Hf5 N7 Zr2 [I4/mmm] | HSE06 | density of electronic states g(E) within roughly 0.4 eV on either side of the Fermi level 0.264 states/eV per atom
Mo1 Zn3 [Pm-3m], neutral Zn vacancy, 32-atom cell | LDA | density of electronic states g(E) within roughly 0.4 eV on either side of the Fermi level 0.303 states/eV per atom
Co1 Fe2 Ge1 [F-43m], substitutional Cu impurity at the Co site, 25% Cu | WC | density of electronic states g(E) within roughly 0.4 eV on either side of the Fermi level 0.655 states/eV per atom | spin polarization near E_F -15.29 % | total spin magnetic moment of the cell 19.4 μ_B | largest atomic spin magnetic moment 2.489 μ_B
Hf1 Ta3 V8 [P3m1], neutral antisite Ta on the vanadium sublattice (site 3 of 4), 36-atom cell | PBEsol | density of electronic states g(E) within roughly 0.4 eV on either side of the Fermi level 1.113 states/eV per atom
Cu2 La1 Mg1 Si2 [C2/m], neutral Mg vacancy, 24-atom cell | LDA | density of electronic states g(E) within roughly 0.4 eV on either side of the Fermi level 0.426 states/eV per atom
Mn1 Ni4 Sc1 [F-43m], substitutional Cu impurity at the Ni site, 1 in 16 | PBEsol | density of electronic states g(E) within roughly 0.4 eV on either side of the Fermi level 0.840 states/eV per atom | spin polarization near E_F -31.29 % | total spin magnetic moment of the cell 20.39 μ_B | largest atomic spin magnetic moment 3.791 μ_B
Mo1 Ni2 Pt1 [Pnma], neutral Ni vacancy (site 1 of 2), 32-atom cell | HSE06 | density of electronic states g(E) within roughly 0.4 eV on either side of the Fermi level 0.532 states/eV per atom
Co2AlSi2 [P-3m1], Mn substituting for Al, 1 in 6 | r²SCAN | density of electronic states g(E) within roughly 0.4 eV on either side of the Fermi level 0.341 states/eV per atom | spin polarization near E_F -2.67 % | total spin magnetic moment of the cell 3.968 μ_B | largest atomic spin magnetic moment 3.380 μ_B
Au8 Sn1 [I4/mmm] | optB88-vdW | density of electronic states g(E) within roughly 0.4 eV on either side of the Fermi level 0.334 states/eV per atom
As1 Cr1 Ti1 [P-62m], neutral antisite As on the Ti sublattice, 27-atom cell | PBEsol | density of electronic states g(E) within roughly 0.4 eV on either side of the Fermi level 0.750 states/eV per atom | spin polarization near E_F -5.30 % | total spin magnetic moment of the cell 1.032 μ_B | largest atomic spin magnetic moment 0.601 μ_B
Cr1 N3 Ti1 W1 [P3m1] | EV93 | density of electronic states g(E) within roughly 0.4 eV on either side of the Fermi level 0.534 states/eV per atom
Pu1 Si1 [Pnma], substitutional Ge impurity at the Si site, 25% Ge | LDA (VWN) | density of electronic states g(E) within roughly 0.4 eV on either side of the Fermi level 2.920 states/eV per atom | spin polarization near E_F 80.94 % | total spin magnetic moment of the cell 22.7 μ_B | largest atomic spin magnetic moment 4.985 μ_B
Al6 C1 N5 Ti12 [P-31m] | r²SCAN | density of electronic states g(E) within roughly 0.4 eV on either side of the Fermi level 0.427 states/eV per atom | excess enthalpy over a mechanical mixture of P63/mmc Ti2AlN and P63/mmc Ti2AlC -5.156 meV per atom
Co1 Se1 [P-3m1], substitutional P impurity at the Se site, 1 in 18 | rVV10 | density of electronic states g(E) within roughly 0.4 eV on either side of the Fermi level 1.046 states/eV per atom
Si6 Ta1 V2 [C222], neutral Ta vacancy, 36-atom cell | r²SCAN | density of electronic states g(E) within roughly 0.4 eV on either side of the Fermi level 0.365 states/eV per atom
TaIr2Cu [P4/mmm] | r²SCAN | density of electronic states g(E) within roughly 0.4 eV on either side of the Fermi level 0.263 states/eV per atom